{"compound": "CoIn₂", "space_group": "I4/mcm, No. 140", "method": "r²SCAN", "remark": "doubtful", "lowest ω_opt(Γ) (< 0 if imaginary) [cm-1]": 25.73}
{"compound": "titanium monosilicide", "space_group": "P4/mmm, No. 123", "system": "at the lattice parameters of TiAl", "method": "LDA", "lowest ω_opt(Γ) (< 0 if imaginary) [cm-1]": 166.0}
{"compound": "ScGeSbSe₄", "space_group": "R3m, No. 160", "method": "rVV10", "lowest ω_opt(Γ) (< 0 if imaginary) [cm-1]": 36.57}
{"compound": "TiPdGe", "space_group": "F-43m", "method": "PBEsol", "lowest ω_opt(Γ) (< 0 if imaginary) [cm-1]": 208.6, "⟨ε_∞⟩": 21.49, "directionally averaged long-wavelength refractive index": 4.636, "birefringence n_∥ − n_⊥ relative to the optic axis": 0.000}
{"compound": "ordered GaAs₀.₄Sb₀.₆", "space_group": "Imm2, No. 44", "method": "PBEsol", "lowest ω_opt(Γ) (< 0 if imaginary) [cm-1]": 48.92, "mean κ_lat (T = 300 K) [W/m-K]": 16.98, "orientation-averaged phonon thermal conductivity at room temperature for isotopically pure material [W/m-K]": 17.21}
{"compound": "Nb3RuCN2", "space_group": "Immm", "method": "PBEsol", "lowest ω_opt(Γ) (< 0 if imaginary) [cm-1]": -92.68}
{"compound": "InGaSe₂I₂", "space_group": "Cm, No. 8", "system": "+1.5% (010) biaxial strain, out-of-plane dimension fixed", "method": "rVV10", "lowest ω_opt(Γ) (< 0 if imaginary) [cm-1]": 27.16}
{"compound": "K2TeBr4", "space_group": "I4/mmm", "method": "r²SCAN", "lowest ω_opt(Γ) (< 0 if imaginary) [cm-1]": 39.81, "⟨ε_∞⟩": 3.384, "directionally averaged long-wavelength refractive index": 1.840, "birefringence n_∥ − n_⊥ relative to the optic axis": -0.375}
{"compound": "Ga₄PAsSb₂", "space_group": "Pmm2, No. 25", "system": "+1.5% axial strain in the [010] direction", "method": "HSE06", "lowest ω_opt(Γ) (< 0 if imaginary) [cm-1]": 60.97}
{"compound": "FrAgF₅", "space_group": "C2/m, No. 12", "system": "+2% (010) biaxial strain", "method": "PET-MAD-S 1.6 (machine-learned potential)", "lowest ω_opt(Γ) (< 0 if imaginary) [cm-1]": -89.64}
{"compound": "Re₃S₂SeTe₃", "space_group": "Cm, No. 8", "system": "P = 6 GPa", "method": "r2SCAN+D3(BJ)", "lowest ω_opt(Γ) (< 0 if imaginary) [cm-1]": 64.57}
{"compound": "Ti₅Pt₃", "space_group": "P4̄m2, No. 115", "method": "PBEsol", "lowest ω_opt(Γ) (< 0 if imaginary) [cm-1]": 99.11}
{"compound": "antiperovskite Ti₃AlC", "method": "optB88-vdW", "lowest ω_opt(Γ) (< 0 if imaginary) [cm-1]": 210.5}
{"compound": "Mg₃Pt₂Au", "space_group": "P4/mmm, No. 123", "system": "+1.5% (110) biaxial strain, out-of-plane dimension fixed", "method": "PBEsol", "lowest ω_opt(Γ) (< 0 if imaginary) [cm-1]": 55.46}
{"compound": "RaAu₂Cl₆", "space_group": "Immm, No. 71", "method": "PET-MAD-S 1.6 (machine-learned potential)", "lowest ω_opt(Γ) (< 0 if imaginary) [cm-1]": 10.38}
{"compound": "ordered HgS₀.₇₅Te₀.₂₅", "space_group": "P4̄m2, No. 115", "method": "Stillinger-Weber (force field)", "lowest ω_opt(Γ) (< 0 if imaginary) [cm-1]": 43.37}
{"compound": "cerium nickel borocarbide", "space_group": "I4/mmm, No. 139", "method": "r²SCAN", "lowest ω_opt(Γ) (< 0 if imaginary) [cm-1]": 138.2}
{"compound": "Cu₃TaS₃Te", "space_group": "R3m, No. 160", "method": "BEEF-vdW", "lowest ω_opt(Γ) (< 0 if imaginary) [cm-1]": 74.07}
{"compound": "K₂CuIrH₆", "space_group": "P3̄m1, No. 164", "method": "vdW-DF-cx", "lowest ω_opt(Γ) (< 0 if imaginary) [cm-1]": -34.36}
{"compound": "Ge₂Si₃C₃", "space_group": "P3m1, No. 156", "system": "under +4.5% shear between [112̄0] and [11̄00]", "method": "PET-OMAD-S (machine-learned potential)", "lowest ω_opt(Γ) (< 0 if imaginary) [cm-1]": 95.09}
{"compound": "Mn2CoSn", "space_group": "F-43m", "system": "-2% biaxial strain in the (111) plane", "method": "PBEsol", "remark": "doubtful", "lowest ω_opt(Γ) (< 0 if imaginary) [cm-1]": 193.2}
{"compound": "CuNb2S5O", "space_group": "P1", "method": "PET-OMAD-S (machine-learned potential)", "lowest ω_opt(Γ) (< 0 if imaginary) [cm-1]": 79.33}
{"compound": "ordered Ga₀.₈Al₀.₂N", "space_group": "Imm2, No. 44", "method": "PBEsol", "lowest ω_opt(Γ) (< 0 if imaginary) [cm-1]": 123.3, "mean κ_lat (T = 300 K) [W/m-K]": 100.5, "orientation-averaged phonon thermal conductivity at room temperature for isotopically pure material [W/m-K]": 109.2}
{"compound": "LaPd", "space_group": "Cmcm, No. 63", "method": "HSE06", "lowest ω_opt(Γ) (< 0 if imaginary) [cm-1]": 69.34}
{"compound": "Nb3Al5", "space_group": "Pmmm", "method": "PBEsol", "lowest ω_opt(Γ) (< 0 if imaginary) [cm-1]": 142.9, "electron-phonon coupling constant λ": 0.485, "average distance an electron travels between collisions at room temperature [nm]": 5.807}
{"compound": "MoCr7", "space_group": "I4/mmm", "system": "+1% biaxial strain in the (001) plane", "method": "PBEsol", "lowest ω_opt(Γ) (< 0 if imaginary) [cm-1]": 167.3}
{"compound": "Ca₄GaSb", "space_group": "P4/mmm, No. 123", "method": "PBEsol", "lowest ω_opt(Γ) (< 0 if imaginary) [cm-1]": 76.60}
{"compound": "LiSr₂NSe", "space_group": "P4/mmm, No. 123", "method": "PBEsol", "lowest ω_opt(Γ) (< 0 if imaginary) [cm-1]": 50.54, "absorption edge at α = 10 μm⁻¹ [eV]": 2.098, "R(589 nm) [%]": 25.81, "real refractive index (589 nm)": 2.981, "absorption index k at 589 nm": 0.473, "real refractive index (193 nm)": 1.779}
{"compound": "V₅Pd", "space_group": "Cmmm, No. 65", "system": "P = 4.5 GPa", "method": "HSE06", "lowest ω_opt(Γ) (< 0 if imaginary) [cm-1]": 155.5}
{"compound": "LaCoP", "space_group": "I4₁md, No. 109", "system": "+0.8% (001) biaxial strain", "method": "PBEsol", "lowest ω_opt(Γ) (< 0 if imaginary) [cm-1]": 78.80}
{"compound": "Ti₄Bi₂Sb₅As", "space_group": "Amm2, No. 38", "system": "+1.2% (010) biaxial strain", "method": "PBEsol", "lowest ω_opt(Γ) (< 0 if imaginary) [cm-1]": 63.88}
{"compound": "Ti3BC3", "space_group": "P4/mmm", "method": "PET-OMAD-S (machine-learned potential)", "lowest ω_opt(Γ) (< 0 if imaginary) [cm-1]": 170.9}